Calculated properties

When the reaction CH2OH* → CH2* + OH* on Si/Ti-terminated C54-TiSi2(131) (axes a < b < c) is calculated with r2SCAN+rVV10//rev-vdW-DF2 (remark: not checked against measurements), the reaction energy at infinite separation of the adsorbed species is -1.63 eV.

When the etch step *MoO + *O → MoO2(g) (the Mo is an adatom, and takes O from the terrace) on Mo(110) with 3.6 O per nm² on its terrace (1.12 nm² cell) is calculated with RPBE//r2SCAN+rVV10 (remark: not checked against measurements), the reaction energy to the adsorbed products, before desorption is -0.12 eV.

We ran r2SCAN+rVV10 on the ligand transfer F* + SiCl4 → Cl* + SiFCl3, which hands Cl to a top Ga atom (originally bonded to 3 F and 2 O; already with 2 Cl in place of as many F) on fluorinated β-Ga$_{2}$O$_{3}$(010) with 11.6 F/nm² (1.37 nm² cell) (remark: not checked against measurements; other bonds change too; the surface is metastable, as it has a lower form) and found that its E$_{rxn}$, isolated reactants to isolated products is -0.36 eV, its ΔE from separated reactants to adsorbed products, prior to desorption is -0.76 eV and its E$_{des}$ of the gaseous product is 0.40 eV.

When the reaction SiF$_{2}$CH$_{3}$* → CH$_{3}$* + SiF$_{2}$* on Ni-terminated δ-Ni$_{2}$Si(100) (axes b < a < c) is calculated with RPBE//rev-vdW-DF2 (remark: not checked against measurements), the reaction energy at infinite separation of the adsorbed species is 0.42 eV.

We ran rev-vdW-DF2 on Ru(cyclo-CH$_{2}$CHCHCHCHCH)* → Ru* + cyclo-CH$_{2}$CHCHCHCHCH* on Ru(10-15) (remark: this method puts whole depositions too far uphill) and found that its reaction energy at infinite separation of the adsorbed species is 0.04 eV.

We ran rev-vdW-DF2 on the reaction Rh(CH3C(O)CHC(CH2)O)(acac)2* → Rh(acac)2* + CH3C(O)CHC(CH2)O* on Rh(111) precovered with 15.9 Si per nm² (1.57 nm² cell, acac: acetylacetonate) (remark: this method puts whole depositions too far uphill) and found that its reaction energy at infinite separation of the adsorbed species is -2.04 eV.

We ran rev-vdW-DF2//r2SCAN+rVV10 on the reaction BH2* → BH* + H* (decomposition of an adsorbed fragment; the group's H moves to a surface Ge atom that is three or more bonds from its site, and its B atom bonds to a surface Ge atom that is two bonds from its site) at the two atoms of one dimer (Ge-BH2 and Ge-H) on otherwise adsorbate-free Ge(001)-2×1 at −1.5% in-plane strain (2.48 nm² cell) (remark: not checked against measurements; a state with two lone dangling bonds may have a lower, spin-polarized form; the surface rearranged as it relaxed) and found that its reaction energy ΔE is 0.84 eV.

We ran r2SCAN+rVV10//rev-vdW-DF2 on the reaction IrO(MeCp)* → Ir(MeCp)* + O* on Ir(211) (remark: this method puts whole depositions too far uphill) and found that its reaction energy at infinite separation of the adsorbed species is -0.94 eV.

We ran optB88-vdW//rev-vdW-DF2 on dissociation of adsorbed CH$_{3}$CCH into CH$_{3}$CC* and H* on Al-terminated RuAl(100) (remark: not checked against measurements; the program warned about an electronic state) and found that its reaction energy at infinite separation of the adsorbed species is 0.46 eV.

We ran optB88-vdW//rev-vdW-DF2 on the Langmuir–Hinshelwood step NH* + O* → OH* + N* on Al-terminated Al$_{3}$Ti(110) (remark: not checked against measurements) and found that its reaction energy at infinite separation of the adsorbed species is 1.18 eV.

We ran HSE06-D3(BJ)//r2SCAN+rVV10 on the ligand transfer F* + Sn(acac)2 → acac* + SnF(acac), which hands acac to a top Zn atom (originally bonded to 4 F and 1 O) on fluorinated wurtzite ZnO(10-10), with 11.9 F per nm² (1.34 nm² cell) (remark: not checked against measurements; the product has a lower form; the surface is metastable, as it has a lower form) and found that its E$_{rxn}$, isolated reactants to isolated products is -0.32 eV and its E$_{des}$ of the gaseous product is 1.78 eV.

We ran RPBE//rev-vdW-DF2 on the reaction Si(CH3)3(N(C(CH3)(NCH(CH3)2))(CH(CH3)2))* → iPr-amd* + Si(CH3)3* on Cu(111) (iPr-amd: N,N'-diisopropylacetamidinate) (remark: not checked against measurements) and found that its reaction energy at infinite separation of the adsorbed species is 0.53 eV.